DFT results

When MnRu2Ge [Fm-3m] is calculated with DFT (r2SCAN) (remark: not the ground state), the volume is 13.3 Å³/atom. When Y2PtZn [P4/mmm] is calculated with DFT (PBE), the lowest zone-center optical phonon frequency (negative if imaginary) is 81.34 cm-1. We ran PET-OMAD-S (machine-learned potential) on SiGe [P3m1] and found that its volume is 21.2 Å³/atom. When Nb3N2O3 [Cmc21] is calculated with DFT (PBEsol), the average DOS within approximately ±0.4 eV of the Fermi level is 0.271 states/eV per atom.